Computed values

Formula; Symmetry; Method; Energy of formation [eV/atom]
CaMnAgP; P4/nmm; r2SCAN; -0.7
Au4 Ba3 Sr3; Amm2; r2SCAN; -0.7
Au6 Ga1 In2; P-3m1; r2SCAN; -0.1
Ni14 Si1 Ta1; P4/mmm; r2SCAN; -0.1